First-principles data

Crystal, Case, Theory, Remark, "Hf 4f7/2 core ionization energy (relative to the vacuum level of the surface with no adsorbate, calibrated using one experimental peak) [eV]"
hydroxylated (-111) face of monoclinic-phase HfO2 bearing 2.3 terminal and 2.3 bridging OH groups per square nanometer, "Hf atom (in C6H17HfN3; bonded to 3 N and C, and to 2 O of the surface) of the adsorbed product of the step O-Hf(NMe2)3* + O → O-Hf(NMe2)2(NMeCH2)* + OH (earlier: Hf(NMe2)4 binds at O-H and loses NMe2 as HNMe2), areal coverage of 0.76 per square nanometer", PBEsol ΔSCF on r²SCAN+rVV10 geometries, "its lab check passed, but had no case like this; its calibration, in a metal, may not carry over; the product may have lower forms; less sure for a transition metal in a compound", 20.27